DFT results

With HSE06 with spin–orbit coupling, we obtain for the junction between CdSSe (Se content 37.5%) and MgSTe (Te content 68.75%), coherently strained to (001)-oriented ZnTe an electron barrier from the first layer into the second of 1.48 eV, a hole barrier from the first layer into the second of -0.463 eV, a theoretical first layer's gap of 1.67 eV and a theoretical second layer's gap of 2.69 eV.